First-principles data

[transition-state theory on RPBE//r²SCAN+rVV10] SiO2(101) (α-cristobalite, 4.9 single silanols/nm²), reaction O-NbF4* + H2O → O-NbF3(OH)* + HF (co-reactant's ligand exchange; following O-H* + NbF5 → O-NbF4* + HF; the grafted Nb is bonded to one O and one OH of the surface), periodic cell with a 1.63 nm² cross section (remark: r2SCAN+rVV10 missed its lab check on barriers; the products lie above the transition state): log10 of the rate of crossing the barrier in s⁻¹ (from the gas at 1 Torr, per free site, 200 °C) = -1.3, log10 of the rate of crossing the barrier in s⁻¹ (from the gas at 1 Torr, per free site, 300 °C) = -0.8, log10 of the rate of crossing the barrier in s⁻¹ (from the gas at 1 Torr, per free site, 400 °C) = -0.4, log10 of the rate constant of crossing the barrier in s⁻¹ (from the adsorbed state, 100 °C) = 3.2, log10 of the rate constant of crossing the barrier in s⁻¹ (from the adsorbed state, 200 °C) = 5.1, log10 of the rate constant of crossing the barrier in s⁻¹ (from the adsorbed state, 300 °C) = 6.3
[transition-state theory on RPBE//r²SCAN+rVV10] clean adatom-covered Ge(111)-(2×2) surface, reaction GeH3CH3(g) → GeH2CH3* + H* (dissociative adsorption; GeH2CH3 goes to the Ge rest atom and H to the Ge adatom) at an adatom and the nearest rest atom (bare Ge and bare Ge), 1.66 nm² slab cell (remark: r2SCAN+rVV10 missed its lab check on barriers; a lower path may exist): log10 of the rate of crossing the barrier in s⁻¹ (from the gas at 1 Torr, per free site, 300 °C) = -9.2, log10 of the rate of crossing the barrier in s⁻¹ (from the gas at 1 Torr, per free site, 400 °C) = -7.6, log10 of the rate of crossing the barrier in s⁻¹ (from the gas at 1 Torr, per free site, 500 °C) = -6.4